r²SCAN+rVV10 run on Ge(111):H (one H per top Ge atom) after 4.8 nm⁻² of the H is displaced by Cl, removal of one surface atom as GeCl(g), 1.25 nm² cell (remark: not checked against measurements; an upper bound) finished: removal energy (at the easiest site found, with any ligands taken from the surface) = 4.88 eV
HSE06//r²SCAN+rVV10 run on diamond(100)-(2×1), with one H on each dimer atom, after replacing 11.9 H per nm² by F, removal of one surface atom as CF(g), 1.01 nm² cell (remark: not checked against measurements; an upper bound) finished: removal energy (at the easiest site found, with any ligands taken from the surface) = 9.02 eV
RPBE//r²SCAN+rVV10 run on 4H-SiC(0001), with one H on each top Si atom, after replacing 9.2 H per nm² by I, removal of one surface atom as SiI3(g), 0.98 nm² cell (remark: not checked against measurements; a rebuilt layer, which a real surface needn't reach; an upper bound; on the hexagonally stacked one of this polytype's two terraces) finished: removal energy (at the easiest site found, with any ligands taken from the surface) = -0.15 eV